## La4Pd3Rh (space group P-1, triclinic), (001)-plane biaxial strain: -1%
r2SCAN meta-GGA results
cell parameter a: 7.383 Å
unit cell dimension b: 7.399 Å
lattice constant c: 8.025 Å
ρ_calc: 8.134 g/cc
⟨d_NN⟩: 2.954 Å
shortest La–neighbor distance in the first coordination shell: 2.928 Å

## Mo2S2SeTe (space group P3m1, trigonal), (0001)-plane biaxial strain: -1%
r2SCAN+D3(BJ) results
cell parameter a: 3.256 Å
lattice constant c: 12.93 Å
ρ_calc: 6.472 g/cc
⟨d_NN⟩: 2.475 Å
shortest Te–neighbor distance in the first coordination shell: 2.697 Å
distance from Te to its farthest first-shell neighbor: 2.697 Å

## PdSiTe (space group Pca21), +2% biaxial strain in the (100) plane
r2SCAN meta-GGA results
cell parameter a: 6.139 Å
unit cell dimension b: 6.449 Å
lattice constant c: 6.309 Å
ρ_calc: 6.971 g/cc
⟨d_NN⟩: 2.503 Å
shortest Te–neighbor distance in the first coordination shell: 2.621 Å

## LiAgCu4Ga2S8 (space group Amm2, orthorhombic)
r2SCAN meta-GGA results
cell parameter a: 7.634 Å
unit cell dimension b: 7.656 Å
lattice constant c: 10.34 Å
ρ_calc: 4.205 g/cc
⟨d_NN⟩: 2.282 Å
shortest Cu–neighbor distance in the first coordination shell: 2.260 Å

## Y3Ru2Au (space group P4/mmm, tetragonal)
DFT (PBEsol) results
cell parameter a: 3.387 Å
lattice constant c: 10.48 Å
ρ_calc: 9.199 g/cc
⟨d_NN⟩: 2.924 Å

## YAB (YAl3B4O12) (space group R32), at 8 GPa
HSE06 hybrid DFT results
cell parameter a: 9.198 Å
lattice constant c: 7.077 Å
ρ_calc: 3.892 g/cc
⟨d_NN⟩: 1.480 Å
shortest B–neighbor distance in the first coordination shell: 1.358 Å
distance from B to its farthest first-shell neighbor: 1.371 Å
experiment: YAl3B4O12 (huntite type, R32) at ambient pressure: a = 9.295, c = 7.243 Å (single crystal, X-ray diffraction), density = 3.72 g/cm³ (single crystal)

## Mg6Rh2Pt (space group P-3m1, trigonal), (0001)-plane biaxial strain: -2%
r2SCAN meta-GGA results
cell parameter a: 4.416 Å
lattice constant c: 8.605 Å
ρ_calc: 6.247 g/cc
⟨d_NN⟩: 2.648 Å
shortest Pt–neighbor distance in the first coordination shell: 2.573 Å
distance from Pt to its farthest first-shell neighbor: 2.676 Å

## Y3Sc3RhPbSi (space group P-6), -1.2% biaxial strain in the (0001) plane
r2SCAN meta-GGA results
cell parameter a: 7.607 Å
lattice constant c: 4.270 Å
ρ_calc: 5.741 g/cc
⟨d_NN⟩: 2.922 Å
shortest Sc–neighbor distance in the first coordination shell: 2.788 Å
distance from Sc to its farthest first-shell neighbor: 3.547 Å